First-principles data

GGA-PBE predicts that the Ca2SbCl (11-20) surface (#156) (9.2 Å film) (remark: doubtful: it includes the strain energy of another functional's geometry) has an E_surf of 0.48 J/m^2.

GGA-PBE predicts that Bi4PO4Cl (#12) has a bulk modulus B_0 of 47 GPa.